- Sn at the Σ5 (310)[001] symmetric tilt grain boundary in fcc Rh, areal solute density 1.09 atoms/nm²: DFT-PBEsol (remark: the same calculation in r2SCAN missed its lab check) most negative segregation energy among the sites, from the most stable site in bulk Rh (negative = attractive) -0.64 eV